slab model of the tetragonal HfO₂ (110) surface (P42/nmc, free-standing, 6 cation layers), indexed on a 3.6 × 3.6 × 5.2 Å cell, with 1 × (O added as a peroxide) on each face per 26 Å² cell | HSE06 on r2SCAN+rVV10 geometries (remark: this method missed its lab check; it may have no barrier to the lower form; only metastable; the k-mesh can miss a band edge) | ionization energy from the bulk VBM averaged over both surfaces: 8.75 eV
a free-standing (101) film of 8 cation layers cut from polar orthorhombic (Pca21) ZrO2, polar axis c, with 4 H2O taken up on each face per 37 Å² cell | r2SCAN+rVV10 (remark: the same calculation in HSE06 missed its lab check; it may have no barrier to the lower form; some molecules are loosely bound and turn easily; sensitive to the arrangement of H; only metastable; the k-mesh can miss a band edge) | bulk-referenced ionization potential of the positively polarized surface: 4.62 eV | ionisation potential from the bulk valence band maximum at the negatively polarised face: 7.52 eV
m-Hf₀.₅Zr₀.₅O₂ (110) slab in vacuum (P21/c, 8 cation layers), Hf and Zr in alternate planes, with 3 × (O replaced by 2 F) on each face per 38 Å² cell | one-shot HSE06 on r2SCAN+rVV10 orbitals and geometries (remark: this method missed its lab check; the k-mesh can miss a band edge) | ionization energy (IE) from the bulk VBM to the higher of the two faces' vacuum levels: 10.62 eV | ionisation energy from the bulk band edge (face with the lower vacuum level): 10.45 eV